PBEsol on rescaled r2SCAN geometries gives one nitrogen atom introduced into the amorphous Ti42Si8N50 structure (in one cell, at the highest saddle of the easiest endless path, with nearby atoms Ti 1.94, Si 2.01, Ti 2.06 Å away, without zero-point energy) (remark: not checked against measurements; exchange with the host's own atoms wasn't searched, and may be easier; for H in metallic glasses such barriers are mostly above the measured ones; a learned potential made the glass) an activation energy of permeation (per atom, from N2 gas) of 0.40 eV and an activation energy of diffusion of 2.78 eV.
PBEsol on rescaled r2SCAN geometries predicts that one hydrogen atom introduced into the amorphous Ti37Al27C36 structure (in one cell, at the highest saddle of the easiest endless path, with nearby atoms Al 1.66, Ti 1.83, C 2.14 Å away, without zero-point energy) (remark: not checked against measurements; for H in metallic glasses such barriers are mostly above the measured ones; a learned potential made the glass) has an activation energy of permeation (per atom, from H2 gas) of 0.50 eV and an activation energy of diffusion of 1.08 eV.
DFT-r2SCAN predicts that one hydrogen atom introduced into the amorphous Ir45Ta55 structure (ensemble average over cells, no zero-point contribution) (remark: this method missed its lab check on diffusion barriers; for H in metallic glasses such barriers are mostly above the measured ones; a learned potential made the glass) has an activation energy of permeation (per atom, from H2 gas) of 0.53 eV and an activation energy of diffusion of 0.96 eV.
PBEsol on rescaled r2SCAN geometries predicts that an extra H atom in amorphous TiSi (in one cell, at the highest saddle of the easiest endless path, with nearby atoms Si 1.71, Ti 1.73, Ti 1.74 Å away, without zero-point energy) (remark: not checked against measurements; for H in metallic glasses such barriers are mostly above the measured ones; a learned potential made the glass) has an activation energy of permeation (per atom, from H2 gas) of 0.45 eV and an activation energy of diffusion of 1.10 eV.
DFT-r2SCAN predicts that an extra F atom in amorphous MoN (in one cell, at the highest saddle of the easiest endless path, with nearby atoms Mo 2.11, Mo 2.17, Mo 2.23, N 2.25 Å away, without zero-point energy) (remark: not checked against measurements; for H in metallic glasses such barriers are mostly above the measured ones; a learned potential made the glass) has an activation energy of permeation (per atom, from F2 gas) of -0.84 eV and an activation energy of diffusion of 2.66 eV.
PBEsol on rescaled r2SCAN geometries predicts that one oxygen atom introduced into the amorphous TiSi structure (in one cell, at the highest saddle of the easiest endless path, with nearby atoms Si 1.70, Ti 2.05, Ti 2.21, Ti 2.44 Å away, without zero-point energy) (remark: not checked against measurements; for H in metallic glasses such barriers are mostly above the measured ones; a learned potential made the glass) has an activation energy of permeation (per atom, from triplet O2 gas) of -1.94 eV.
RPBE on rescaled r2SCAN geometries gives one hydrogen atom introduced into the amorphous Ti35Al15N50 structure (in one cell, at the highest saddle of the easiest endless path, with nearby atoms N 1.28, Ti 1.88, Ti 1.92, Ti 2.02 Å away, without zero-point energy) (remark: not checked against measurements; for H in metallic glasses such barriers are mostly above the measured ones; a learned potential made the glass) an activation energy of permeation (per atom, from H2 gas) of 1.59 eV and an activation energy of diffusion of 1.87 eV.
DFT-r2SCAN gives one hydrogen atom introduced into the amorphous W2N structure (ensemble average over cells, no zero-point contribution) (remark: not checked against measurements; for H in metallic glasses such barriers are mostly above the measured ones; a learned potential made the glass) an activation energy of permeation (per atom, from H2 gas) of 0.80 eV.
RPBE on rescaled r2SCAN geometries gives one nitrogen atom introduced into the amorphous WSi2 structure (in one cell, at the highest saddle of the easiest endless path, with nearby atoms Si 1.79, Si 1.85, Si 1.99, W 2.35 Å away, without zero-point energy) (remark: not checked against measurements; for H in metallic glasses such barriers are mostly above the measured ones; a learned potential made the glass) an activation energy of permeation (per atom, from N2 gas) of 1.50 eV and an activation energy of diffusion of 1.58 eV.
RPBE on rescaled r2SCAN geometries gives one hydrogen atom introduced into the amorphous WN structure (in one cell, at the highest saddle of the easiest endless path, with nearby atoms W 1.76, W 1.79, W 1.84, N 2.00 Å away, without zero-point energy) (remark: not checked against measurements; for H in metallic glasses such barriers are mostly above the measured ones; a learned potential made the glass) an activation energy of permeation (per atom, from H2 gas) of 1.58 eV and an activation energy of diffusion of 1.64 eV.
DFT-r2SCAN predicts that an extra Cl atom in amorphous Ti37Al27C36 (in one cell, at the highest saddle of the easiest endless path, with nearby atoms Al 2.13, Al 2.28, Ti 2.35 Å away, without zero-point energy) (remark: not checked against measurements; for H in metallic glasses such barriers are mostly above the measured ones; a learned potential made the glass) has an activation energy of permeation (per atom, from Cl2 gas) of 1.70 eV and an activation energy of diffusion of 2.76 eV.
PBEsol on rescaled r2SCAN geometries gives one nitrogen atom introduced into the amorphous Ti37Al27C36 structure (in one cell, at the highest saddle of the easiest endless path, with nearby atoms Al 1.84, Ti 2.01, Al 2.08, Ti 2.47 Å away, without zero-point energy) (remark: not checked against measurements; for H in metallic glasses such barriers are mostly above the measured ones; a learned potential made the glass) an activation energy of permeation (per atom, from N2 gas) of -0.50 eV.
DFT-r2SCAN predicts that one hydrogen atom introduced into the amorphous Ti42Si8N50 structure (ensemble average over cells, no zero-point contribution) (remark: not checked against measurements; for H in metallic glasses such barriers are mostly above the measured ones; a learned potential made the glass) has an activation energy of permeation (per atom, from H2 gas) of 1.21 eV.
PBEsol on rescaled r2SCAN geometries gives one nitrogen atom introduced into the amorphous TaN structure (highest transition state along the easiest infinite diffusion path in a single cell, Ta neighbor distances 1.95/2.06/2.09 Å, no ZPVE) (remark: not checked against measurements; exchange with the host's own atoms wasn't searched, and may be easier; for H in metallic glasses such barriers are mostly above the measured ones; a learned potential made the glass) an activation energy of permeation (per atom, from N2 gas) of 1.74 eV and an activation energy of diffusion of 3.60 eV.
RPBE on rescaled r2SCAN geometries predicts that one oxygen atom introduced into the amorphous Ta50Si20N30 structure (in one cell, at the highest saddle of the easiest endless path, with nearby atoms Si 1.75, Ta 2.05, Ta 2.19, Ta 2.21 Å away, without zero-point energy) (remark: not checked against measurements; for H in metallic glasses such barriers are mostly above the measured ones; a learned potential made the glass) has an activation energy of permeation (per atom, from triplet O2 gas) of -0.63 eV and an activation energy of diffusion of 2.26 eV.
DFT-r2SCAN predicts that an extra H atom in amorphous Ru50Ta50 (in one cell, at the highest saddle of the easiest endless path, with nearby atoms Ta 1.83, Ta 1.85, Ta 1.88 Å away, without zero-point energy) (remark: this method missed its lab check on diffusion barriers; for H in metallic glasses such barriers are mostly above the measured ones; a learned potential made the glass) has an activation energy of permeation (per atom, from H2 gas) of 0.31 eV and an activation energy of diffusion of 0.62 eV.
RPBE on rescaled r2SCAN geometries gives an extra B atom in amorphous MoN (in one cell, at the highest saddle of the easiest endless path, with nearby atoms N 1.43, N 1.45, Mo 2.09, Mo 2.31, Mo 2.40, Mo 2.45, Mo 2.61 Å away, without zero-point energy) (remark: not checked against measurements; the chain of hops may not join up in DFT; for H in metallic glasses such barriers are mostly above the measured ones; a learned potential made the glass) an activation energy of permeation (per atom, from α-rhombohedral B) of 2.01 eV and an activation energy of diffusion of 3.02 eV.
PBEsol on rescaled r2SCAN geometries gives one oxygen atom introduced into the amorphous Ti35Al15N50 structure (in one cell, at the highest saddle of the easiest endless path, with nearby atoms Ti 1.80, Ti 1.94, N 2.41 Å away, without zero-point energy) (remark: not checked against measurements; for H in metallic glasses such barriers are mostly above the measured ones; a learned potential made the glass) an activation energy of permeation (per atom, from triplet O2 gas) of -1.43 eV.
PBEsol on rescaled r2SCAN geometries gives one oxygen atom introduced into the amorphous Ir45Ta55 structure (in one cell, at the highest saddle of the easiest endless path, with nearby atoms Ta 1.96, Ta 2.00, Ta 2.01, Ir 2.19 Å away, without zero-point energy) (remark: not checked against measurements; for H in metallic glasses such barriers are mostly above the measured ones; a learned potential made the glass) an activation energy of permeation (per atom, from triplet O2 gas) of -1.53 eV and an activation energy of diffusion of 2.42 eV.
PBEsol on rescaled r2SCAN geometries predicts that one oxygen atom introduced into the amorphous Ti42Si8N50 structure (in one cell, at the highest saddle of the easiest endless path, with nearby atoms Ti 1.88, Ti 2.02, Si 2.25 Å away, without zero-point energy) (remark: not checked against measurements; for H in metallic glasses such barriers are mostly above the measured ones; a learned potential made the glass) has an activation energy of permeation (per atom, from triplet O2 gas) of -1.91 eV and an activation energy of diffusion of 2.65 eV.
PBEsol on rescaled r2SCAN geometries gives one hydrogen atom introduced into the amorphous Pd78Cu6Si16 structure (highest transition state along the easiest infinite diffusion path in a single cell, Pd neighbor distances 1.66/1.72/1.74 Å, no ZPVE) (remark: the same calculation in r2SCAN missed its lab check on diffusion barriers; for H in metallic glasses such barriers are mostly above the measured ones; a learned potential made the glass) an activation energy of permeation (per atom, from H2 gas) of -0.05 eV and an activation energy of diffusion of 0.41 eV.
PBEsol on rescaled r2SCAN geometries gives one oxygen atom introduced into the amorphous Ti37Al27C36 structure (in one cell, at the highest saddle of the easiest endless path, with nearby atoms Al 1.75, Al 1.79, Ti 1.98 Å away, without zero-point energy) (remark: not checked against measurements; for H in metallic glasses such barriers are mostly above the measured ones; a learned potential made the glass) an activation energy of permeation (per atom, from triplet O2 gas) of -2.98 eV and an activation energy of diffusion of 1.74 eV.
PBEsol on rescaled r2SCAN geometries gives one hydrogen atom introduced into the amorphous Pd80Si20 structure (highest transition state along the easiest infinite diffusion path in a single cell, Pd neighbor distances 1.74/1.75/1.82 Å, no ZPVE) (remark: the same calculation in r2SCAN missed its lab check on diffusion barriers; for H in metallic glasses such barriers are mostly above the measured ones; a learned potential made the glass) an activation energy of permeation (per atom, from H2 gas) of 0.04 eV and an activation energy of diffusion of 0.43 eV.
PBEsol on rescaled r2SCAN geometries gives one nitrogen atom introduced into the amorphous Ru50Ta50 structure (in one cell, at the highest saddle of the easiest endless path, with nearby atoms Ta 2.01, Ru 2.02, Ta 2.03, Ta 2.31 Å away, without zero-point energy) (remark: not checked against measurements; for H in metallic glasses such barriers are mostly above the measured ones; a learned potential made the glass) an activation energy of permeation (per atom, from N2 gas) of -0.30 eV and an activation energy of diffusion of 1.87 eV.